DFT results

Q: What does r²SCAN+D3(BJ) give for Br substituting for S (4-fold site) in a sheet of CaBiS2F (25% Br) (remark: doubtful)?
A: The work function is 5.97 eV.